DFT results

crystal, symmetry, case, theory, E_ads(H) with this run's functional [eV]
AgMg15O16, #139, (001) surface, r2SCAN meta-GGA, -0.91